First-principles data

We ran r2SCAN meta-GGA on Ba24Zr2TaMoO32 (P4/mmm, no. 123) and found that its density is 5.71 g/cm3, its formation energy ΔE_cp relative to the most competing phases is 73 meV/atom and its atomisation energy per atom is 5.62 eV per atom. We ran r²SCAN+rVV10 on the (112) surface of Tb5Ag2Sb (I4/mcm) and found that its workfunction is 3.1 eV. We ran r2SCAN meta-GGA on the (0001) surface of Ca10(AsO4)6(O2) (P-3) and found that its surface energy per unit area is 0.8 J/m2. Measurements on Ga2S3 (Cc) find a density of 3.7 g/cm³ (monoclinic, 298 K) and a cohesive energy of 3.92 eV per atom (heats of formation). We ran r2SCAN meta-GGA on alpha′-digallium trisulfide (Cc, no. 9) and found that its density is 3.56 g/cm3, its formation energy ΔE_cp relative to the most competing phases is -32 meV/atom and its atomisation energy per atom is 3.70 eV per atom. We ran r2SCAN meta-GGA on Mn2As (F-43m) and found that its magnetic moment is 0.3 μ_B/atom. When Cs2Au (P-3m1, no. 164) is calculated with r²SCAN+rVV10, the density is 3.95 g/cm3, the formation energy ΔE_cp relative to the most competing phases is 54 meV/atom, the atomisation energy per atom is 1.96 eV per atom and the density of states at the Fermi energy is 0.76 per eV per atom. Experimentally, IrAs2 (P21/c) has an optical gap of 1.0 eV (298 K, approximate). When iridarsenite (iridium diarsenide) is calculated with HSE06 hybrid DFT, the theoretical direct gap E_g^dir is 1.59 eV and the theoretical band gap including spin-orbit coupling is 1.30 eV. When B on C's site in (CS2)(S12) (R-3m) is calculated with r²SCAN+rVV10, against HSE06's band edges, the deepest defect transition level, from the nearer of the VBM and CBM is 1.10 eV and the dopant acceptor level above the VBM is 1.10 eV.